Computed values

CuGaBr4 (P-42c) by HSE → E_f -0.84 eV per atom
sodium tetrathioantimonate (I-42m, No. 121) by GGA-PBE → bulk modulus B_0 22 GPa